Relaxed structures from a DFT study of atomic H adsorbed on Si-terminated Mo3Si(110) precovered with 7.4 CH3 per nm²

They can include metastable forms and reference structures, such as a clean host or a free molecule. Learned potentials proposed many of the starting structures, and made any amorphous part.

A slab (C10H31Mo48Si24), relaxed in rev-vdW-DF2 with the first 32 atoms held:
113
Lattice="11.9807 0 0 -3.9936 11.2955 0 0 0 22.5" pbc="T T F"
Si 5.99 0 6
Si 9.984 1.412 6
Si 1.997 2.824 6
Si 5.99 4.236 6
Si -1.997 5.648 6
Si 1.997 7.06 6
Si 5.99 8.472 6
Si -1.997 9.884 6
Mo 0.499 0.706 6.865
Mo 3.494 0.706 6.865
Mo -0.499 3.53 6.865
Mo 8.486 3.53 6.865
Mo 4.493 6.354 6.865
Mo 7.488 6.354 6.865
Mo 0.499 9.178 6.865
Mo 3.494 9.178 6.865
Mo 7.987 0.706 7.729
Mo 5.99 2.118 7.729
Mo 3.994 3.53 7.729
Mo 1.997 4.942 7.729
Mo 0 6.354 7.729
Mo -1.997 7.766 7.729
Mo 7.987 9.178 7.729
Mo 5.99 10.589 7.729
Mo 1.498 2.118 8.594
Mo 10.483 2.118 8.594
Mo 6.489 4.942 8.594
Mo 9.485 4.942 8.594
Mo 2.496 7.766 8.594
Mo 5.491 7.766 8.594
Mo -1.498 10.589 8.594
Mo 1.498 10.589 8.594
Si 3.985 1.419 9.428
Si 7.996 2.811 9.425
Si -0.001 4.25 9.436
Si 3.974 5.658 9.425
Si 7.985 7.056 9.423
Si 0.003 8.473 9.424
Si 4.011 9.877 9.426
Si -3.989 11.289 9.443
Mo 9.487 0.636 10.34
Mo 6.543 0.758 10.307
Mo 5.436 3.476 10.303
Mo 2.497 3.598 10.334
Mo -1.44 6.406 10.325
Mo -2.558 9.122 10.322
Mo 1.417 6.297 10.394
Mo 6.565 9.228 10.381
Mo 2.009 0.69 11.14
Mo 9.984 3.542 11.135
Mo 7.958 4.916 11.082
Mo 5.982 6.34 11.121
Mo 3.997 7.771 11.105
Mo 2.011 9.193 11.12
Mo 0.032 10.609 11.089
Mo -0.016 2.142 11.191
Mo 4.48 2.056 11.971
Mo 7.51 2.188 11.968
Mo 3.555 5.006 11.974
Mo 8.373 7.642 12.005
Mo -0.386 7.884 12
Mo 4.446 10.539 11.985
Mo 0.354 4.775 12.232
Mo 7.597 10.721 12.241
H 0.706 0.999 12.543
Si 9.955 5.672 12.711
Si -1.979 9.815 12.708
Si 6.016 0.034 12.818
Si 2.085 2.902 12.845
Si 5.965 4.201 12.819
Si 2.021 7.103 12.795
Si 5.973 8.435 12.809
Si 9.882 1.394 12.861
H 8.408 7.147 14.194
H -0.412 8.422 14.219
C 9.149 6.303 14.335
C -1.163 9.255 14.351
C 0.315 4.847 14.459
C 7.649 10.632 14.483
C 2.195 2.248 14.647
H 2.713 1.277 14.672
C 9.806 1.953 14.696
H -0.307 3.973 14.719
C 6.107 4.417 14.722
C 2.317 7.237 14.682
C 5.639 8.254 14.686
C 1.903 11.106 14.722
H 0.294 0.182 14.799
H 9.304 2.931 14.759
H 8.558 5.497 14.788
H 5.069 7.327 14.83
H -0.583 10.083 14.778
H 1.289 4.72 14.947
H -0.159 5.732 14.905
H 2.879 8.163 14.862
H 8.094 9.72 14.902
H 6.328 5.455 15.008
H 1.673 10.069 15.004
H 6.666 10.76 14.952
H 5.124 0.476 15.141
H 10.807 2.044 15.141
H 1.199 2.126 15.098
H 6.893 3.758 15.127
H 2.909 6.39 15.065
H -2.092 6.677 15.055
H -1.894 8.889 15.084
H 5.045 9.094 15.078
H 6.859 0.093 15.176
H 5.153 4.121 15.187
H 1.373 7.269 15.244
H 9.233 1.225 15.29
H 2.765 2.962 15.262
H 6.571 8.199 15.266

A slab (C10H31Mo48Si24), relaxed in rev-vdW-DF2 with the first 32 atoms held:
113
Lattice="11.9807 0 0 -3.9936 11.2955 0 0 0 22.5" pbc="T T F"
Si 5.99 0 6
Si 9.984 1.412 6
Si 1.997 2.824 6
Si 5.99 4.236 6
Si -1.997 5.648 6
Si 1.997 7.06 6
Si 5.99 8.472 6
Si -1.997 9.884 6
Mo 0.499 0.706 6.865
Mo 3.494 0.706 6.865
Mo -0.499 3.53 6.865
Mo 8.486 3.53 6.865
Mo 4.493 6.354 6.865
Mo 7.488 6.354 6.865
Mo 0.499 9.178 6.865
Mo 3.494 9.178 6.865
Mo 7.987 0.706 7.729
Mo 5.99 2.118 7.729
Mo 3.994 3.53 7.729
Mo 1.997 4.942 7.729
Mo 0 6.354 7.729
Mo -1.997 7.766 7.729
Mo 7.987 9.178 7.729
Mo 5.99 10.589 7.729
Mo 1.498 2.118 8.594
Mo 10.483 2.118 8.594
Mo 6.489 4.942 8.594
Mo 9.485 4.942 8.594
Mo 2.496 7.766 8.594
Mo 5.491 7.766 8.594
Mo -1.498 10.589 8.594
Mo 1.498 10.589 8.594
Si 11.969 0.013 9.383
Si 3.993 1.413 9.434
Si 7.995 2.819 9.428
Si 0.014 4.232 9.43
Si 3.986 5.639 9.427
Si 7.972 7.073 9.44
Si 0.002 8.462 9.43
Si 4.006 9.887 9.434
Mo 6.56 0.751 10.323
Mo 5.434 3.481 10.328
Mo 1.487 6.294 10.339
Mo -1.472 6.417 10.319
Mo -2.56 9.133 10.324
Mo 6.51 9.248 10.348
Mo 9.44 0.619 10.397
Mo 2.567 3.592 10.386
Mo 1.99 0.685 11.122
Mo -0.006 2.114 11.104
Mo 9.99 3.543 11.111
Mo 8.001 4.948 11.105
Mo 5.969 6.318 11.108
Mo 2.003 9.193 11.13
Mo -0.016 10.571 11.083
Mo 3.983 7.762 11.166
Mo 4.407 2.013 12.004
Mo 7.576 2.206 11.965
Mo 0.433 4.895 11.973
Mo 8.466 7.657 12.013
Mo -0.473 7.838 11.972
Mo 7.629 10.753 12.042
Mo 3.61 5.125 12.21
Mo 4.339 10.39 12.226
Si 5.977 0.031 12.739
Si 6.014 8.466 12.718
Si 10.022 1.436 12.812
Si 1.981 2.786 12.78
Si 5.999 4.212 12.763
Si -1.975 5.675 12.843
Si 1.938 7.078 12.845
Si -2.024 9.862 12.842
H 7.536 10.576 13.761
H 7.872 7.495 14.237
H 4.45 1.452 14.253
C 5.223 0.646 14.395
C 3.599 5.055 14.439
C 6.827 7.892 14.356
H 7.538 3.269 14.535
C 6.665 3.948 14.545
C 4.394 10.392 14.452
C 10.057 1.766 14.696
C 1.617 2.603 14.65
C 10.068 5.401 14.745
H 4.251 5.9 14.729
C 1.791 7.641 14.677
H 1.39 8.664 14.71
H 3.821 9.493 14.737
C -1.711 9.925 14.732
H 1.004 1.698 14.767
H 6.243 7.059 14.775
H 10.637 2.683 14.859
H 4.021 4.144 14.878
H 2.621 5.219 14.908
H 5.403 10.303 14.878
H 0.698 11.131 14.912
H 3.912 11.254 14.932
H 1.056 3.463 15.047
H 7.013 4.908 14.957
H -0.928 5 15.039
H -0.793 9.388 15.017
H 5.991 1.073 15.056
H 9.054 1.903 15.126
H 9.295 4.706 15.098
H 6.903 8.722 15.073
H -1.638 10.967 15.077
H 10.545 0.931 15.217
H 2.539 2.501 15.241
H 5.912 3.52 15.221
H 1.111 6.977 15.233
H 2.769 7.632 15.181
H -2.563 9.451 15.244
H -2.039 6.37 15.253

A slab (C10H31Mo48Si24), relaxed in rev-vdW-DF2 with the first 32 atoms held:
113
Lattice="11.9807 0 0 -3.9936 11.2955 0 0 0 22.5" pbc="T T F"
Si 5.99 0 6
Si 9.984 1.412 6
Si 1.997 2.824 6
Si 5.99 4.236 6
Si -1.997 5.648 6
Si 1.997 7.06 6
Si 5.99 8.472 6
Si -1.997 9.884 6
Mo 0.499 0.706 6.865
Mo 3.494 0.706 6.865
Mo -0.499 3.53 6.865
Mo 8.486 3.53 6.865
Mo 4.493 6.354 6.865
Mo 7.488 6.354 6.865
Mo 0.499 9.178 6.865
Mo 3.494 9.178 6.865
Mo 7.987 0.706 7.729
Mo 5.99 2.118 7.729
Mo 3.994 3.53 7.729
Mo 1.997 4.942 7.729
Mo 0 6.354 7.729
Mo -1.997 7.766 7.729
Mo 7.987 9.178 7.729
Mo 5.99 10.589 7.729
Mo 1.498 2.118 8.594
Mo 10.483 2.118 8.594
Mo 6.489 4.942 8.594
Mo 9.485 4.942 8.594
Mo 2.496 7.766 8.594
Mo 5.491 7.766 8.594
Mo -1.498 10.589 8.594
Mo 1.498 10.589 8.594
Si 3.993 1.416 9.434
Si 7.989 2.82 9.419
Si -0.015 4.245 9.421
Si 3.976 5.659 9.445
Si 8.012 7.049 9.442
Si 0.007 8.465 9.425
Si 3.989 9.88 9.43
Si -3.989 11.292 9.434
Mo 9.459 0.659 10.311
Mo 6.525 0.753 10.32
Mo 5.436 3.488 10.317
Mo 2.507 3.605 10.333
Mo -2.515 9.109 10.335
Mo 6.544 9.221 10.323
Mo 1.413 6.281 10.368
Mo -1.412 6.427 10.386
Mo 1.994 0.714 11.078
Mo 9.985 3.521 11.133
Mo 7.961 4.914 11.084
Mo 6.003 6.348 11.147
Mo 4.037 7.77 11.103
Mo 0.005 2.123 11.15
Mo 1.977 9.189 11.155
Mo -0.016 10.593 11.153
Mo 4.47 2.049 11.982
Mo 7.53 2.178 11.97
Mo 3.58 4.977 12.009
Mo 8.401 7.698 12.014
Mo 4.468 10.556 11.993
Mo 7.495 10.679 11.989
Mo 0.332 4.693 12.2
Mo -0.353 8.021 12.198
H 3.378 8.966 12.465
Si 9.938 5.63 12.701
Si 1.961 7 12.7
Si 6.006 0.097 12.848
Si 9.95 1.381 12.845
Si 2.043 2.811 12.815
Si 5.971 4.196 12.841
Si -2.051 9.911 12.793
Si 6.075 8.524 12.859
H 8.433 7.066 14.234
H 3.548 5.792 14.313
C 9.136 6.193 14.344
C 0.238 4.622 14.417
C 2.806 6.627 14.37
C -0.261 8.111 14.414
C 2.442 2.337 14.634
H -0.335 3.703 14.619
H 0.382 8.986 14.603
C -2.547 10.364 14.594
H -3.381 11.089 14.591
H 3.247 1.583 14.656
C 10.034 1.664 14.741
H 8.515 5.37 14.716
H 3.373 7.512 14.684
C 1.948 11.049 14.733
C 6.18 4.294 14.75
C 5.775 8.432 14.754
H 1.199 4.52 14.932
H -0.3 5.451 14.894
H 0.211 7.249 14.901
H -1.207 8.295 14.935
H 9.596 2.635 15.022
H 2.383 10.07 14.987
H 11.068 1.631 15.118
H 1.566 1.915 15.15
H 7.06 3.718 15.082
H 6.283 5.329 15.109
H 2.078 6.352 15.143
H -2.11 6.493 15.1
H 5.629 7.402 15.112
H 4.903 9.036 15.053
H -2.88 9.472 15.144
H -1.708 10.825 15.136
H 0.916 11.077 15.116
H 6.522 0.536 15.245
H 9.459 0.865 15.235
H 2.79 3.218 15.193
H 5.293 3.843 15.222
H 6.657 8.859 15.258

A slab (C10H31Mo48Si24), relaxed in rev-vdW-DF2 with the first 32 atoms held:
113
Lattice="11.9807 0 0 -3.9936 11.2955 0 0 0 22.5" pbc="T T F"
Si 5.99 0 6
Si 9.984 1.412 6
Si 1.997 2.824 6
Si 5.99 4.236 6
Si -1.997 5.648 6
Si 1.997 7.06 6
Si 5.99 8.472 6
Si -1.997 9.884 6
Mo 0.499 0.706 6.865
Mo 3.494 0.706 6.865
Mo -0.499 3.53 6.865
Mo 8.486 3.53 6.865
Mo 4.493 6.354 6.865
Mo 7.488 6.354 6.865
Mo 0.499 9.178 6.865
Mo 3.494 9.178 6.865
Mo 7.987 0.706 7.729
Mo 5.99 2.118 7.729
Mo 3.994 3.53 7.729
Mo 1.997 4.942 7.729
Mo 0 6.354 7.729
Mo -1.997 7.766 7.729
Mo 7.987 9.178 7.729
Mo 5.99 10.589 7.729
Mo 1.498 2.118 8.594
Mo 10.483 2.118 8.594
Mo 6.489 4.942 8.594
Mo 9.485 4.942 8.594
Mo 2.496 7.766 8.594
Mo 5.491 7.766 8.594
Mo -1.498 10.589 8.594
Mo 1.498 10.589 8.594
Si 11.96 0.006 9.429
Si 3.995 1.414 9.42
Si 7.985 2.822 9.42
Si 0.02 4.23 9.429
Si 3.991 5.641 9.439
Si 7.98 7.064 9.424
Si 0.007 8.467 9.424
Si 3.996 9.89 9.439
Mo 6.546 0.756 10.328
Mo 5.434 3.48 10.328
Mo 1.488 6.296 10.347
Mo -1.445 6.412 10.312
Mo -2.549 9.12 10.312
Mo 6.499 9.235 10.347
Mo 9.403 0.644 10.392
Mo 2.578 3.592 10.391
Mo 1.991 0.707 11.107
Mo 0 2.118 11.104
Mo 9.99 3.529 11.107
Mo 8.011 4.972 11.083
Mo 5.987 6.356 11.133
Mo 2 9.175 11.133
Mo -0.024 10.56 11.083
Mo 3.994 7.766 11.185
Mo 4.387 1.992 12
Mo 7.594 2.244 12
Mo 0.451 4.882 11.981
Mo 8.479 7.707 12.006
Mo -0.492 7.825 12.006
Mo 7.536 10.65 11.981
Mo 3.636 5.127 12.229
Mo 4.351 10.405 12.229
Si 5.968 0.012 12.708
Si 6.013 4.224 12.708
Si 9.995 1.448 12.794
Si 1.986 2.788 12.794
Si 10 5.557 12.799
Si -2.012 9.974 12.799
Si 1.952 7.054 12.858
Si 6.035 8.477 12.858
H -1.997 7.769 13.194
H 4.423 1.488 14.193
H 7.556 2.747 14.193
C 5.162 0.643 14.332
C 6.819 3.593 14.332
C 3.677 5.048 14.458
C 4.309 10.483 14.458
C 10.312 1.582 14.678
C 1.668 2.655 14.678
C 9.874 5.437 14.708
H 4.299 5.918 14.73
H 6.745 6.96 14.738
C 1.769 7.606 14.69
C 6.216 7.925 14.691
H 1.237 8.569 14.737
H 3.687 9.613 14.73
C -1.888 10.097 14.708
H 7.411 4.399 14.784
H 0.577 11.133 14.785
H 7.832 0.078 14.896
H 1.1 1.732 14.852
H 10.88 2.505 14.852
H 4.148 4.158 14.896
H 2.702 5.172 14.942
H 5.285 10.36 14.942
H 9.668 4.406 15.027
H -1.683 11.129 15.027
H 10.903 0.732 15.054
H 5.903 1.014 15.053
H 6.078 3.224 15.054
H 1.076 3.505 15.053
H 9.079 6.096 15.097
H -1.094 9.439 15.098
H -1.155 5.76 15.158
H 2.75 7.728 15.174
H 5.235 7.807 15.175
H -2.84 9.774 15.158
H 9.375 1.619 15.251
H 2.606 2.619 15.251
H 1.194 6.861 15.262
H 6.795 8.668 15.261

A slab (C10H30Mo48Si24), relaxed in rev-vdW-DF2 with the first 32 atoms held:
112
Lattice="11.9807 0 0 -3.9936 11.2955 0 0 0 22.5" pbc="T T F"
Si 5.99 0 6
Si 9.984 1.412 6
Si 1.997 2.824 6
Si 5.99 4.236 6
Si -1.997 5.648 6
Si 1.997 7.06 6
Si 5.99 8.472 6
Si -1.997 9.884 6
Mo 0.499 0.706 6.865
Mo 3.494 0.706 6.865
Mo -0.499 3.53 6.865
Mo 8.486 3.53 6.865
Mo 4.493 6.354 6.865
Mo 7.488 6.354 6.865
Mo 0.499 9.178 6.865
Mo 3.494 9.178 6.865
Mo 7.987 0.706 7.729
Mo 5.99 2.118 7.729
Mo 3.994 3.53 7.729
Mo 1.997 4.942 7.729
Mo 0 6.354 7.729
Mo -1.997 7.766 7.729
Mo 7.987 9.178 7.729
Mo 5.99 10.589 7.729
Mo 1.498 2.118 8.594
Mo 10.483 2.118 8.594
Mo 6.489 4.942 8.594
Mo 9.485 4.942 8.594
Mo 2.496 7.766 8.594
Mo 5.491 7.766 8.594
Mo -1.498 10.589 8.594
Mo 1.498 10.589 8.594
Si 3.989 1.416 9.435
Si 7.987 2.82 9.423
Si -0.013 4.245 9.423
Si 3.969 5.661 9.444
Si 8.011 7.047 9.444
Si 0.013 8.463 9.422
Si 3.993 9.887 9.423
Si -3.989 11.291 9.435
Mo 9.456 0.656 10.32
Mo 6.518 0.756 10.32
Mo 5.429 3.49 10.321
Mo 2.508 3.603 10.338
Mo -2.508 9.104 10.339
Mo 6.551 9.217 10.321
Mo 1.409 6.277 10.387
Mo -1.409 6.43 10.387
Mo 1.997 0.706 11.079
Mo 0.006 2.122 11.149
Mo 9.988 3.525 11.133
Mo 7.957 4.919 11.084
Mo 5.99 6.354 11.147
Mo 4.024 7.788 11.085
Mo 1.993 9.182 11.133
Mo -0.006 10.585 11.149
Mo 4.481 2.035 11.986
Mo 7.529 2.18 11.967
Mo 3.588 5 12.018
Mo 8.392 7.706 12.018
Mo 4.452 10.528 11.967
Mo 7.499 10.672 11.986
Mo 0.328 4.69 12.2
Mo -0.327 8.018 12.2
Si 9.934 5.639 12.699
Si 2.047 7.068 12.699
Si 6.026 0.038 12.838
Si 9.949 1.374 12.838
Si 2.04 2.801 12.797
Si 5.971 4.196 12.845
Si 6.009 8.511 12.845
Si -2.041 9.906 12.797
H 3.54 5.608 14.231
H 8.441 7.103 14.228
C 9.135 6.223 14.336
C 2.844 6.488 14.338
C 0.217 4.601 14.415
C -0.217 8.109 14.415
H 3.334 1.616 14.612
C 2.504 2.346 14.606
H -0.411 3.717 14.605
H 0.412 8.994 14.604
C -2.509 10.36 14.605
H -3.339 11.088 14.611
C 10.024 1.639 14.738
H 8.506 5.409 14.716
H 3.473 7.303 14.717
C 1.956 11.069 14.738
C 6.207 4.277 14.752
C 5.775 8.431 14.752
H 1.165 4.436 14.94
H -0.273 5.459 14.894
H 0.273 7.253 14.895
H -1.164 8.275 14.939
H 9.57 2.599 15.029
H 2.411 10.109 15.029
H 11.058 1.617 15.115
H 1.654 1.89 15.135
H 7.107 3.723 15.063
H 6.284 5.31 15.122
H 2.105 6.193 15.092
H -2.106 6.518 15.089
H 5.699 7.398 15.123
H 4.874 8.985 15.064
H -1.66 10.816 15.137
H 0.922 11.09 15.115
H 6.511 0.588 15.222
H 9.461 0.826 15.222
H 2.834 3.235 15.162
H 5.339 3.796 15.231
H 6.642 8.914 15.231
H -2.839 9.469 15.159
